Compound  Case  Theory  Remark  Change in transition-state energy from the clean surface, with both energies relative to the gas [eV]
decomposition of surface-bound HCOOH to surface-bound COOH and H on Rh(111) with 6.0 coadsorbed CO per nm²  surface cell area 1.01 nm²  rev-vdW-DF2  this method missed its lab check on clean surfaces' barriers; the clean surface's value is doubtful  -0.16
decomposition of surface-bound SiH4 to surface-bound SiH3 and H on Mo(110) with 4.5 coadsorbed N(CH3)2 per nm²  surface cell area 1.12 nm²  optB88-vdW//rev-vdW-DF2  the same calculation in rev-vdW-DF2 missed its lab check on clean surfaces' barriers; the layer rearranges into a higher form than its reference, and a lower one may exist; the clean surface's value is doubtful  1.55
reaction Ru(cymene)(chd)* → Ru(cyclo[CH2CHCHCHCHCH])(cymene)* + H* on Ru(0001) precovered with 3.8 NH per nm²  1.59 nm² cell, chd: 1,3-cyclohexadiene, cymene: p-cymene  RPBE//rev-vdW-DF2  it binds differently on the clean surface  0.98
the reaction Al(acac)* → Al* + acac* on Al-terminated θ-CuAl2(001) precovered with 10.9 O per nm²  1.46 nm² cell, acac: acetylacetonate  rev-vdW-DF2  this method missed its lab check on clean surfaces' barriers; the layer has a lower arrangement that the search missed; the saddle has no imaginary mode on a rigid slab; the surface itself rearranges; counts from the reactant's rearranged layer; the top may be too high, as its layer is in a higher form than the reactant's; may include a further rebuilding of the surface; the barrier may be too low, as DFT didn't follow the whole path  0.80
the reaction SiI4* → SiI3* + I* on Si-terminated tetragonal MoSi2(112) precovered with 7.3 Si per nm²  1.24 nm² cell  r2SCAN+rVV10//rev-vdW-DF2  the same calculation in rev-vdW-DF2 missed its lab check on clean surfaces' barriers; the search may have missed a lower arrangement of the layer; the clean surface was searched harder than the layer; it binds differently on the clean surface; the clean surface's value is doubtful  0.89
the reaction HCHO* → CH2* + O* on Ir(111) precovered with 13.6 F per nm²  1.03 nm² cell  rev-vdW-DF2  this method missed its lab check on clean surfaces' barriers; the barrier may be too high, as the path starts above the reactants' lowest state; the clean surface's value is doubtful  -0.10
reaction Si3H8* → SiH3SiH2* + SiH3* on Si-terminated C54-TiSi2(111) precovered with 8.8 Si per nm²  surface cell area 1.36 nm²  optB88-vdW//rev-vdW-DF2  the same calculation in rev-vdW-DF2 missed its lab check on clean surfaces' barriers; it binds differently on the clean surface  0.76
reaction Ni(Me-amd)* → Ni* + Me-amd* on Al/Ni-terminated NiAl(110) precovered with 4.3 CN per nm²  0.94 nm² cell, Me-amd: N,N'-dimethylacetamidinate  r2SCAN+rVV10//rev-vdW-DF2  the same calculation in rev-vdW-DF2 missed its lab check on clean surfaces' barriers; the saddle has no imaginary mode on a rigid slab; the layer rearranges into a higher form than its reference, and a lower one may exist; the search may have missed a lower arrangement of the layer  -0.63
the reaction Si3H8* → SiH3SiH2SiH2* + H* on Si-terminated CoSi2(111) precovered with 16.1 Si per nm²  1.12 nm² cell  r2SCAN+rVV10//rev-vdW-DF2  the same calculation in rev-vdW-DF2 missed its lab check on clean surfaces' barriers; the clean surface's value is doubtful  0.29
reaction Al(CH3)3F* → Al(CH3)3* + F* on Al-terminated RuAl(100) precovered with 16.7 F per nm²  surface cell area 1.07 nm²  r2SCAN+rVV10//rev-vdW-DF2  the same calculation in rev-vdW-DF2 missed its lab check on clean surfaces' barriers; the barrier may be far too high, as the path may not begin at the reactant's lowest pose; the saddle has no imaginary mode on a rigid slab; the surface itself rearranges; the layer rearranges into a higher form than its reference, and a lower one may exist; the search may have missed a lower arrangement of the layer; it binds differently on the clean surface  2.76
the reaction HCO* → CH* + O* on Co/Si-terminated CoSi(100) precovered with 13.7 Si per nm²  1.17 nm² cell  rev-vdW-DF2  this method missed its lab check on clean surfaces' barriers; the barrier may be far too high, as the path may not begin at the reactant's lowest pose; the clean surface's value is doubtful  -0.01